Simulation summary

With r2SCAN+U, we obtain for the (001) surface of Ba2CrO4 (Pnma) (ending in Ba over 2 O) a magnetic moment within the atomic spheres of the uppermost Cr atoms of 1.47 μB.